Compound  System  Theory  Remark  Sheet distortion energy (E_dist) [eV]
Ti single atom on free-standing 1L 1H-MoS2 with an opposite-face S divacancy at minimum separation, at 4% biaxial tensile strain  saddle-point geometry for through-sheet diffusion  r²SCAN+rVV10  -  2.14
one Sb atom on free-standing pristine hexagonal bilayer SiO2  at the transition state for passing through  r²SCAN+rVV10  the top is a crossing of two electronic states  0.48
one Sn atom on a freestanding ML h-BN membrane with a single N-site vacancy (V_N)  saddle-point geometry for through-sheet diffusion  r²SCAN+rVV10  -  7.86
lone aluminum adatom on suspended monolayer 1H-MoS2 with one Mo and three of its coordinating S atoms missing, cut from the upper surface  saddle-point geometry for through-sheet diffusion  r²SCAN+rVV10  the top is a crossing of two electronic states  1.05
Ni (single atom) / free-standing pristine 1L 1H-MoS2  saddle-point geometry for through-sheet diffusion  r²SCAN+rVV10  -  3.21
isolated W atom on substrate-free 1H-WSe2 single layer with a same-side Se vacancy pair on nearest-neighbour sites of the upper face  saddle-point geometry for through-sheet diffusion  r²SCAN+rVV10  -  4.19
one Ni atom on free-standing monolayer 1H-MoSe2 with O in place of one Se of the upper face  at the transition state for passing through  r²SCAN+rVV10  the path crosses beside the opening  2.55
one Ag atom on suspended single-layer h-BN with a 21.8° tilt GB made of 5-7 rings, B-B bonded  saddle-point geometry for through-sheet diffusion  r²SCAN+rVV10  -  9.17